Simulation summary

formula	space group	method	shear modulus [GPa]	E [GPa]
Ba5Ru4O15	R-3m, #166	r²SCAN	40	101
Ni3CuZn4	Pmm2, #25	r²SCAN	46	126